First-principles data

r²SCAN+U+rVV10 shifted to the HSE06 gap predicts that rhombohedral calcium manganese chloride (CaMn$_3$Cl$_8$) (R$\bar{3}$m) has a direct optical absorption onset E$_{onset}$ at 1 μm⁻¹ of 5.94 eV, a calculated absorption onset energy minus bandgap of 1.02 eV, a direct optical absorption onset E$_{onset}$ at 10 μm⁻¹ of 6.55 eV, an absorption coefficient at 589 nm from direct transitions of 0.00 per μm and an ideal solar cell efficiency for a 0.5 μm thick absorber with direct absorption only of 0.0 %.
r²SCAN shifted to the HSE06 gap predicts that SrCa2Ti2O7 (I4/mmm) has a direct optical absorption onset E$_{onset}$ at 1 μm⁻¹ of 4.24 eV, a calculated absorption onset energy minus bandgap of 0.89 eV, a direct optical absorption onset E$_{onset}$ at 10 μm⁻¹ of 4.50 eV, an absorption coefficient at 589 nm from direct transitions of 0.00 per μm and an ideal solar cell efficiency for a 0.5 μm thick absorber with direct absorption only of 0.1 %.